amorphous SiO_x network with stoichiometry x = 1.5 (represented by Si$_{44}$O$_{66}$), reaction Si-Si + HCl → Si-Cl + H-Si of one molecule with one Si-Si bond, at one 2.33 Å bond picked as typical, with the attacked Si bonded to 3 O and 1 Si, and the leaving Si to 1 O and 3 Si at angles of 104°, 108° and 114° to the bond / r2SCAN on r2SCAN+rVV10 geometries (remark: the same calculation in r2SCAN+rVV10 missed its lab check on reaction energies; the glass is a bond-switching model) / reaction energy (from the free gas and the empty glass, negative if favourable) 0.40 eV
o-hafnium oxide (Pca2$_1$, No. 29), Sr-Sr pair (Sr$_{\mathrm{Hf}}$–Sr$_{\mathrm{Hf}}$), charge 0, spin 1, about C1 symmetry, nucleus: O with 3 Hf at 2.12 to 2.22 Å and 1 O at 2.23 Å, 5.15 Å from the atom with the most spin / PBEsol on HSE06 geometries (remark: the electron may be partly the host's own) / isotropic ¹⁷O hyperfine coupling a -18.1 MHz / axial ¹⁷O hyperfine coupling b (A∥ = a + 2b) -31.9 MHz / quadrupole coupling eQVzz/h of ¹⁷O -4.96 MHz / net spin on the atom (in its Voronoi cell) 0.408 electrons
zinc-blende BP (F-43m), Pt on B's site / HSE06 (remark: spin-orbit coupling matters here, and is left out; less sure for a partly filled d or f shell) / transition level above valence band (+1/0) 0.78 eV / transition level below conduction band (+1/0) 1.18 eV / transition level above valence band (0/-1) 1.56 eV / transition level below conduction band (0/-1) 0.40 eV
cadmium selenide (F-43m, No. 216), in tension along [100], other stresses relaxed / RPBE (remark: past the first instability in r2SCAN) / true tensile stress (at 42.5% tensile strain) 14.1 GPa / true tensile stress (at 45% tensile strain) 14.4 GPa / true tensile stress (at 47.5% tensile strain) 14.5 GPa / true tensile stress (at 50% tensile strain) 14.5 GPa / true tensile stress (at 52.5% tensile strain) 14.0 GPa
o-HfO$_2$ (Pca2₁, polar) with 3.12% of O sites vacant and uncompensated, (111) film at 0% biaxial strain, Hf32O62 cell, lowest unconstrained path found for polarization reversal in 32 formula units / LDA (remark: not checked against measurements; a path that begins at a vacancy wasn't tried) / switching barrier 52.6 meV per formula unit
solid Os2(C5H4Me)2(CO)4, molecular crystal, space group P21/c, 2 formula units per primitive cell, hypothetical packing copied from the Ru analogue / PBE0-D4//rev-vdW-DF2 (remark: the same calculation in rev-vdW-DF2 missed its lab check on differences between like compounds; melting and decomposition are ignored; this method overstates metal-organics' vapor pressures, on average over tenfold) / log10 of the vapor pressure in Pa (25 °C) -6.3 / log10 of the vapor pressure in Pa (175 °C) 1.4 / log10 of the vapor pressure in Pa (225 °C) 2.9 / log10 of the vapor pressure in Pa (275 °C) 4.1 / sublimation temperature at a vapor pressure of 1 Torr 472 K
dimerized Si(100) slab (2×1 reconstruction, one terminal H per dimer atom), band of the bend of SiH bonded to three Si (the higher in wavenumber of 2 such; one mode per cell) at the reacting site after the step Si-H* + Ir(acac)3 → Si-Ir(acac)2* + Hacac, 1.2 nm² cell / rev-vdW-DF2 (remark: not checked against measurements; the product may have lower forms) / infrared intensity (per cell, field normal to the surface) 0.0 km/mol
Ru (P63/mmc), randomly placed Co atoms on Ru sites, 3.1 per 100 lattice sites, begun with parallel moments / PBEsol / density of states at the Fermi level 0.92 states/(eV atom)
CH$_2$NCH* → CH$_2$NC* + H*, Al/Cu-terminated η2-CuAl(001), axes b < c < a / rev-vdW-DF2 (remark: not checked against measurements) / reaction energy (each species adsorbed separately) 0.78 eV
Mg_Ga-H complex near the a-HfO$_2$/a-InGaZnO$_4$ interface, 3.1 Å into the amorphous InGaZnO4 from interface 1 / HISS (remark: one site in one model; a metastable level in HSE06; the glass itself may hold the carrier; the same calculation in HSE06 missed its lab check) / transition level above valence band of amorphous InGaZnO4 (+1/0) 0.55 eV
the reaction CF3C(O)CC(CF3)O* → CC(CF3)O* + CF3CO* on Ir(100) / harmonic transition-state theory on RPBE//rev-vdW-DF2 / log10 of the forward rate constant in s⁻¹ (200 °C) 3.8 / log10 of the forward rate constant in s⁻¹ (300 °C) 5.4 / log10 of the forward rate constant in s⁻¹ (400 °C) 6.5 / log10 of the backward rate constant in s⁻¹ (300 °C, per site at unit coverages) 1.0
a 3-atom Pt cluster on Rh(111), lowest form found, unreacted with the surface / PBEsol (remark: the same calculation in r2SCAN+rVV10 missed its lab check; the program warned about an electronic state) / binding energy per atom against free atoms (positive if bound) 5.69 eV
Sr-Ge codoped zincblende GaN with 16.7% and 16.7% of the cations replaced, respectively, stress-free, one quasi-random Ga32Sr8Ge8N48 cell / LDA (remark: not checked against measurements) / lattice constant a 4.610 Å
parallel MoSi$_2$N$_4$ bilayer halfway between AbBcBbA BcCaCcB and AbBcBbA CaAbAaC stacking, under a vertical pressure of 1 GPa, sites lettered from the bottom, anions in capitals / rev-vdW-DF2 (remark: not checked against measurements) / energy (enthalpy) relative to AbBcBbA BcCaCcB stacking 14.98 meV per unit cell / interlayer spacing between the facing atomic planes 2.977 Å
hydrogenated amorphous silicon carbide (SiC:H) with 42% H (modelled as Si40C44H60), reaction Si-H + CH3OH → Si-OCH3 + H2 of one molecule with one Si-H bond, at one 1.48 Å bond picked as typical, with the attacked Si bonded to 1 H, 1 C and 2 Si, and the leaving H to 1 Si, at the transition state / r2SCAN+rVV10 (remark: the glass is a bond-switching model) / Bader charge of the attacked Si 1.17 e / Bader charge of the leaving H -0.49 e / Bader charge of the molecule's O -1.24 e / Bader charge of the transferred H 0.47 e
Mo (Im-3m), Rh on Mo's site at the ⟨100⟩ edge dislocation, Burgers vector ⟨100⟩, line along ⟨011⟩, glide plane (011), one defect per 8.9 Å of line / PBEsol / distance from Rh to its nearest atom (at the core) 2.55 Å / Löwdin charge of Rh (at the core) 0.16 e / distance of its best site from the core's centre 1.7 Å / excess Voronoi volume of its best site in the clean core -6.2 %